DFT results

PtAu8Ag6(0001) surface (R-3) (11.6 Å film) was studied in DFT (r2SCAN), where its surface energy per unit area equals 0.95 J/m^2.
Within MS-PBEl, the (100) surface of CaCoSi (P4/nmm) (17.4 Å film) is found to have a work function Φ of 3.24 eV.
Within r²SCAN+rVV10, Ni substituting for Ge (site 1 of 3) in La2Zn3AlGe4 (C222) (1 in 12) is found to have an electronic density of states near the Fermi level (within about 0.4 eV) of 0.332 states/eV per atom.
A neutral Mg-site vacancy (V_Mg) in CaMg4Ag2 (P42/mnm) (28-atom cell) was studied in DFT (PBEsol), where its electronic density of states near the Fermi level (within about 0.4 eV) equals 0.433 states/eV per atom.
Rb6BiAsS8 (P-43m) was studied in MACE-MPA-0+D3(BJ) (machine-learned potential), where its heat of formation equals -0.89 eV/atom.
Within optPBE-vdW, neutral antisite Hf on the Ir sublattice (Hf_Ir) (11-fold site) in HfIr6Si4 (P-6m2) (33-atom cell) is found to have an electronic density of states near the Fermi level (within about 0.4 eV) of 0.373 states/eV per atom.
A neutral Cs-site vacancy (V_Cs) in β-CsBiS2 (32-atom cell) was studied in AM05 (remark: doubtful: the moment doesn't fit the electron count, so bands are partly filled on this k-mesh), where its net spin magnetization integrated over the cell equals 0.749 Bohr magnetons and its highest spin magnetic moment among all atomic sites equals 0.065 Bohr magnetons.
Within DFT (r2SCAN), barium hafnium sulfide (Cmcm) is found to have a heat of formation of -2.05 eV/atom.
MoMnGaC(11-20) surface (P-3m1) (5.9 Å film) was studied in DFT (r2SCAN), where its work function Φ equals 4.03 eV.
Within DFT (PBEsol), ScRhAs(10-10) surface (P-62m) (5.7 Å film) is found to have an electronic density of states near the Fermi level (within about 0.2 eV) of 0.610 states/eV per atom.
Within DFT (PBEsol), Ni2AgSb4 (C2/m) is found to have an electronic density of states near the Fermi level (within about 0.4 eV) of 0.393 states/eV per atom.
La2BiSbO4Te2 (Amm2) was studied in TM, where its heat of formation equals -2.06 eV/atom.